First-principles data

With r2SCAN+rVV10, we obtain for orthorhombic NaBNH5 (space group Pbca) a conduction-band effective mass along b of 0.66 m₀, a c-axis electron effective mass of 0.72 m₀ and an electron effective mass along a of 0.82 m₀.
With r2SCAN, we obtain for trigonal V8Al4C3N (space group P-3m1) a V 3d electron count per atom (filled states) of 3.9, a band center ε_3d − EF of occupied V states of -2.59 eV, an Al 3p electron count per atom (filled states) of 2.3, a band center ε_3p − EF of occupied Al states of -3.52 eV, a C 2p electron count per atom (filled states) of 3.2 and a band center ε_2p − EF of occupied C states of -4.66 eV.
Calculations on orthorhombic LaNbRh2Bi2 (space group Pmn21) with r2SCAN yield a Nb NQCC (absolute value) of 11.9 MHz and a highest nuclear quadrupole resonance frequency of niobium of 1.99 MHz.
With r2SCAN, we obtain for Mn3ZnC (space group Pm-3m) a bulk modulus K of 120 GPa.